First-principles data

[PBEsol] Sc5CuS8 (F-43m): C44 = 31.05 GPa, polycrystalline Poisson's ratio ν (Hill average) = 0.365, aggregate compressional wave velocity VP = 6.024 km s⁻¹, shear sound speed (polycrystalline) = 2.776 km s⁻¹, Debye temperature (elastic) = 340.4 K
[PET-OMat-S (machine-learned potential)] MnV3P2 (I4mm): C44 = 91.93 GPa, polycrystalline Poisson's ratio ν (Hill average) = 0.309
[PBEsol] InAl2PN2 (P3m1): C44 = 39.40 GPa, polycrystalline Poisson's ratio ν (Hill average) = 0.323, Vickers hardness HV from an empirical formula = 7.473 GPa, aggregate compressional wave velocity VP = 6.707 km s⁻¹, shear sound speed (polycrystalline) = 3.433 km s⁻¹, Debye temperature (elastic) = 464.1 K
[PBEsol] LiBa2CuO4 (P4/mmm): C44 = 48.48 GPa, frequency of the highest optical mode at Γ in the computed cell = 539.9 cm^-1, polycrystalline Poisson's ratio ν (Hill average) = 0.314, aggregate compressional wave velocity VP = 4.982 km s⁻¹, shear sound speed (polycrystalline) = 2.596 km s⁻¹, Debye temperature (elastic) = 351.8 K
[PET-OMat-S (machine-learned potential)] CaYNi2 (P4/mmm): C44 = 21.73 GPa, polycrystalline Poisson's ratio ν (Hill average) = 0.302, aggregate compressional wave velocity VP = 4.287 km s⁻¹, shear sound speed (polycrystalline) = 2.285 km s⁻¹, Debye temperature (elastic) = 280.5 K
[PET-OMAD-S (machine-learned potential)] Mg4IrAuSn2 (P-6m2): C44 = 26.62 GPa, polycrystalline Poisson's ratio ν (Hill average) = 0.351, aggregate compressional wave velocity VP = 3.910 km s⁻¹, shear sound speed (polycrystalline) = 1.873 km s⁻¹, Debye temperature (elastic) = 232.0 K
[PET-OMat-S (machine-learned potential)] Ti2NiAl3 (P3m1): C44 = 43.25 GPa, polycrystalline Poisson's ratio ν (Hill average) = 0.331, aggregate compressional wave velocity VP = 5.964 km s⁻¹, shear sound speed (polycrystalline) = 2.997 km s⁻¹, Debye temperature (elastic) = 401.6 K
[PET-OMAD-S (machine-learned potential)] TaV2Ga (P4/mmm): C44 = 69.74 GPa, polycrystalline Poisson's ratio ν (Hill average) = 0.324, aggregate compressional wave velocity VP = 4.974 km s⁻¹, shear sound speed (polycrystalline) = 2.537 km s⁻¹, Debye temperature (elastic) = 347.0 K